DFT results

compound, space group, case, functional, final N_vac(B), final N_vac(N), "number of displaced atoms remaining (interstitial, off-site or antisite)", like-atom replacement count, final PKA distance d_final from its starting site [Å]
BN, F-43m, "recoiling B atom, bonded to 4 N, 184-atom cell at 0 K, kicked along [0.34 0.92 -1], 49° from pointing at a bonded neighbour, on a line that passes 0.6 Å from the B atom 2.5 Å ahead, one trajectory after a recoil of 74 eV", r2SCAN molecular dynamics, 1, 0.00, 1, 0.00, 3.0